Within r2SCAN+rVV10, the etch step (*O)Si(CH3)3 + HF(g) + MeOH(g) → (*O)SiF(CH3)2 + CH3OH(g) + CH4(g) (HF replacing CH3, with MeOH as the proton's relay) on α-cristobalite SiO2(101) with 2.4 -OSi(CH3)3 nm⁻² and 2.4 OH nm⁻² (cell area 1.63 nm²) is found to have a silicon-fluorine distance in the transition-state geometry, for the bond that forms of 1.81 Å, an oxygen-hydrogen distance in the transition-state geometry, for the bond that forms of 1.00 Å, a carbon-hydrogen distance in the transition-state geometry, for the bond that forms of 1.41 Å, a r(F-H) at the TS, bond broken of 1.62 Å, a r(O-H) at the TS, bond broken of 1.21 Å and a r(Si-C) at the TS, bond broken of 2.03 Å.
Within r2SCAN+rVV10, the etch step (*Si)SiI3 + HF(g) + H2O(g) → *SiH + H2O(g) + SiI3F(g) (HF breaking the last Si-Si back bond, with H2O as the proton's relay) on Si(111), with one H on each top Si atom (1.15 nm² cell) (remark: the saddle covers only part of the step) is found to have a Si-F distance at the transition state (a bond that the reaction forms) of 1.63 Å, a O-H distance at the transition state (a bond that the reaction forms) of 1.01 Å, a Si-H distance at the transition state (a bond that the reaction forms) of 2.23 Å, a scissile F–H bond length in the transition structure of 2.51 Å, a scissile O–H bond length in the transition structure of 1.05 Å and a scissile Si–Si bond length in the transition-state geometry of 3.25 Å.